Calculated properties

Crystal	Symmetry	Case	Functional	Remark	Work function [eV]
LaCu<sub>3</sub>P<sub>2</sub>	C2/m	(100) surface, slab thickness = 19.8 Å	DFT-PBEsol	-	3.61
CaLaCuGa	-	(110) film, about 10 Å thick	DFT-r2SCAN	-	3.00
Au<sub>6</sub>Ag<sub>2</sub>Zn<sub>3</sub>	C2/m	(100) surface, slab thickness = 9.2 Å	rVV10+SOC	-	4.89
Ti3TaSn2	P-3m1	(10-10) surface, 16.1 Å film	DFT-HSE06	-	4.21
Nb<sub>2</sub>Cu	-	(101)-oriented film, approx. thickness 8 Å, Ni instead of the outermost Cu	DFT-PBEsol	-	4.30
Sc<sub>4</sub>Ga<sub>2</sub>O	I4/mmm	(100) surface, slab thickness = 4.2 Å	DFT-PBEsol	-	3.05
Ta2WB2	P4/mbm	(100) surface, 15.2 Å film	DFT-HSE06	-	4.24
Pd2Te3	R-3c	(10-11) surface, 5.8 Å film	DFT-HSE06	-	4.96
Y<sub>5</sub>SnS<sub>4</sub>	I4/m	(110) surface, slab thickness = 12.5 Å	WC	-	2.35
PdAl<sub>4</sub>Si	I4<sub>1</sub>/amd	(110) surface, slab thickness = 6.3 Å	r2SCAN+SOC	-	4.54
Ti<sub>6</sub>CSb<sub>2</sub>	Fm-3m	(101) surface, slab thickness = 9.6 Å	BEEF-vdW	-	4.14
V<sub>3</sub>Ru<sub>4</sub>Ni	I4/mmm	(100) surface, slab thickness = 4.2 Å	r2SCAN+rVV10	-	4.87
Heusler YCu<sub>2</sub>In	-	(110) surface, slab thickness = 9.2 Å	DFT-HSE06	doubtful: the cells may differ in a second way, such as a distortion that only some of them made, so their differences needn't come from the stated change	3.88
RuRhTe<sub>4</sub>	P2<sub>1</sub>/c	(001) surface, slab thickness = 12.8 Å	DFT-PBEsol	-	4.57
BaAg<sub>4</sub>Zn<sub>4</sub>	I4/m	(001) surface, slab thickness = 9.1 Å	DFT-PBEsol	-	4.36
SrLa4Ag5	P4/mmm	(110) surface, 5.3 Å film	DFT-r2SCAN	doubtful: the cells may differ in a second way, such as a distortion that only some of them made, so their differences needn't come from the stated change	2.76
CuTiGe	P6<sub>3</sub>mc	(11-20) surface, slab thickness = 6.1 Å	DFT-HSE06	-	4.42
In<sub>4</sub>SbSe<sub>3</sub>	I4/mmm	(100) surface, slab thickness = 14.7 Å	r2SCAN+D3(BJ)	-	4.18
Zr<sub>2</sub>AlSi<sub>2</sub>	-	(100)-oriented film, thickness ≈ 8 Å, indices referred to the ordered cell	PBEsol+D3(BJ)-ATM	-	4.25
Hf<sub>2</sub>PdCu<sub>2</sub>	P4/mbm	(100) surface, slab thickness = 6.8 Å	DFT-r2SCAN	-	3.83
ordered Hf<sub>2</sub>In<sub>0.5</sub>Ga<sub>0.5</sub>N	P-6m2	(11-20) surface, slab thickness = 8.0 Å	DFT-r2SCAN	-	3.40
BaY<sub>3</sub>Ru	Pmma	(001) surface, slab thickness = 19.9 Å	BEEF-vdW	-	2.89
PdAuAl<sub>4</sub>	-	(101)-oriented film, ~14 Å slab cut parallel to {111} of the cubic parent structure, with In occupying the outermost Al sites	DFT-HSE06	-	3.84
Y<sub>2</sub>ScAu	Imm2	(100) surface, slab thickness = 3.6 Å	SCAN+rVV10	-	3.07
Sc<sub>2</sub>Ni<sub>6</sub>Si	C2/m	(110) surface, slab thickness = 8.6 Å	BEEF-vdW	-	3.88
Nb<sub>2</sub>W<sub>8</sub>Mo	C2/m	(001) surface, slab thickness = 20.5 Å	vdW-DF3-opt2	-	4.22
CaCuO<sub>2</sub>	Cmmm	(110) surface, slab thickness = 13.5 Å	r2SCAN+D3(BJ)-ATM	-	5.85
Fe<sub>3</sub>Ni<sub>4</sub>	Immm	(010) surface, slab thickness = 8.8 Å	DFT-r2SCAN	-	4.53
TaWO<sub>4</sub>	-	(100)-oriented film, ~8 Å thick ({001} of the parent tetragonal lattice)	DFT-r2SCAN	-	3.18
LaScAl<sub>2</sub>	P4/mmm	(110) surface, slab thickness = 12.5 Å	MGGAC	-	3.33
MnRh2Ga	Fm-3m	(110) surface, 6.3 Å film	DFT-PBEsol	-	4.62
Au2Ga2Sb	P63/mmc	(0001) surface, 19.2 Å film	PBEsol+D3(BJ)	-	4.19